First-principles data

We ran rMS-RPBEl on monoclinic MgZrTiO5 (C2/m) (remark: doubtful) and found that its m_e* is 3.48 m_0.
We ran r2SCAN-L on tetragonal ordered ZnS0.75Te0.25 (I-42m) and found that its m_e* is 0.18 m_0.
We ran PBEsol on orthorhombic BaAg2HfSe4 (I222) (remark: doubtful) and found that its m_e* is 0.60 m_0.
We ran HISS on rhombohedral ordered BaS0.25Se0.75 (R-3m) and found that its m_e* is 0.41 m_0.
We ran r2SCAN+rVV10 on trigonal Rb2MgFeH6 (P-3m1) and found that its m_e* is 1.45 m_0.
When tetragonal silver zinc phosphate (AgZnPO4) (I-4) is calculated with r2SCAN, the m_e* is 0.44 m_0.
When monoclinic PoHgSe2 (C2/m) is calculated with r2SCAN+D3(BJ), the m_e* is 0.47 m_0.
We ran EV93 on orthorhombic GaAl3BAs5 (Imm2) and found that its m_e* is 0.22 m_0.
We ran PBEsol on monoclinic CsTaP2O8 (C2/m) and found that its m_e* is 1.08 m_0.
We ran HLE17 on orthorhombic ordered Mg0.5Zn0.5Se (Pmn21) and found that its m_e* is 0.21 m_0.
We ran rVV10 on NiO2 (P63mc) (remark: doubtful: it relaxed to a cell whose proportions differ from the given one's by over 8%) and found that its m_e* is 0.77 m_0.
When rhombohedral Rb4CdP2 (R-3m) is calculated with r2SCAN, the m_e* is 0.28 m_0.